Computed values

Task: estimate the rev-vdW-DF2//r²SCAN+rVV10 result for SiH3Cl on the bare p(2×2)-reconstructed Si(100) surface with buckled dimers (coverage 0.85 per nm², reacted: split into SiH3 (on Si) and Cl (on Si), 1 Si-Cl bond opened) (remark: the same calculation in r2SCAN+rVV10 missed its lab check; other products may be lower).
Answer: energy change on reactive adsorption of the gas-phase molecule (negative if exothermic) -2.15 eV

Task: estimate the ωB97M-V//r²SCAN+rVV10 result for N2O adsorbed on the α-cristobalite SiO2 (101) surface with 2.4 OSiMe3 nm⁻² and 2.4 OH nm⁻² (coverage 0.61 per nm², reacted: CH3N2O (with CH3 from the surface, on Si)) (remark: not checked against measurements; one of several forms of this termination; other products may be lower).
Answer: energy change on reactive adsorption of the gas-phase molecule (negative if exothermic) -0.89 eV